Computed values

| Compound | Symmetry | System | Functional | Result |
|---|---|---|---|---|
| Hf3TiRh2 | P4mm | -0.75% biaxial strain in the (001) plane | HSE | computed band gap E$_g$ 0.00 eV |
| 4H-ZnS | #186 | -2.4% uniaxial strain along [11-20] | PET-OMat-S (machine-learned potential) | total energy per atom referenced to zero strain 3.451 meV atom⁻¹; axial stress under uniaxial loading (tensile positive) -2.299 GPa |